Computed values

formula & symmetry & system & theory & remark & result \\
\hline
hexagonal titanium & P6/mmm, #191 & substitutional lanthanum atom ($\mathrm{La_{Ti}}$) (14-fold site), 5.56% La & hybrid DFT (HSE06) & - & N(E) within ~0.4 eV of E$_F$ 0.697 states/eV per atom \\
Sr2ScBiO6 & R-3 & (11-20) surface, 8.7 Å film & HSEsol & - & E$_{vac}$ − E$_{VBM}$ 6.91 eV \\
auricupride (AuCu$_3$) & - & copper-site platinum ($\mathrm{Pt_{Cu}}$), 1 in 24 & hybrid DFT (HSE06) & - & N(E) within ~0.4 eV of E$_F$ 0.220 states/eV per atom \\
cubic Ba$_2$RuAlO$_6$ & Fm-3m, #225 & neutral oxygen monovacancy ($\mathrm{V_{O}}$), 30-atom cell & DFT (r2SCAN) & not the ground state & theoretical largest spacing between adjacent energy levels near the Fermi level 0.398 eV; theoretical E$_{gap}$ (HOMO-LUMO) 0.000 eV \\